ZnAlB4 (Immm) / PBEsol / average DOS within approximately ±0.2 eV of the Fermi level: 0.135 states/eV per atom / Voigt–Reuss–Hill shear modulus: 92.87 GPa / E_Hill: 239.7 GPa / intraband plasma frequency ωp (isotropic average): 7.774 eV / ⟨ρλ⟩ (orientational average): 10.41 10⁻¹⁶ Ω m² / isotropic Poisson ratio (VRH): 0.290
Ca3 Mg1 O1 (Pm-3m, #221) / BLYP / average DOS within approximately ±0.2 eV of the Fermi level: 0.622 states/eV per atom
Au1 Ni2 Zn1 (I-4m2, #119) / HSEsol / average DOS within approximately ±0.2 eV of the Fermi level: 0.435 states/eV per atom / average band velocity magnitude at EF: 5.634 10⁵ m/s
Ba1 Pt1 Sr1 Zn1 (R3m, #160) / HSE06 / average DOS within approximately ±0.2 eV of the Fermi level: 0.515 states/eV per atom